Within PET-OMat-S (machine-learned potential), Rb2KNaCu2As2 (space group Pm) is found to have a ΔH<sub>f</sub> of -0.3 eV atom⁻¹. YGa<sub>3</sub> (space group No. 139) was studied in TM (remark: doubtful: it includes the strain energy of another functional's geometry), where its ΔH<sub>f</sub> equals -0.6 eV atom⁻¹. Within DFT (PBEsol), Ga<sub>6</sub>P<sub>3</sub>AsSb<sub>2</sub> (space group No. 156) is found to have a ΔH<sub>f</sub> of -0.2 eV atom⁻¹. Within r2SCAN meta-GGA, Mg3Zn3S4Se2 (space group P3m1) is found to have a ΔH<sub>f</sub> of -1.2 eV atom⁻¹. Within SCAN+rVV10, InSnP (space group No. 107) is found to have a ΔH<sub>f</sub> of 0.2 eV atom⁻¹. Within DFT (PBEsol), Fe<sub>2</sub>AlSi (space group No. 123) is found to have a ΔH<sub>f</sub> of -0.6 eV atom⁻¹. Within SevenNet-0 (machine-learned potential), MgLiCuSnSTe3 (space group P1) is found to have a ΔH<sub>f</sub> of -0.6 eV atom⁻¹. AlCuF6 (space group R-3) was studied in WC (remark: doubtful: it includes the strain energy of another functional's geometry), where its ΔH<sub>f</sub> equals -2.3 eV atom⁻¹.